Simulation summary

The (N_O–Y_Ti) defect complex in anatase (titania) (charge +1, spin 1/2, about Cs symmetry, nucleus: Ti with 5 O at 1.79 to 2.03 Å and 1 N at 2.13 Å, 2.13 Å from the atom with the most spin) was studied in HSE, where its l = 1 component of the spin population in the atom's PAW sphere equals -0.002 electrons and its Nd↑ − Nd↓ in the atom's PAW sphere equals -0.008 electrons.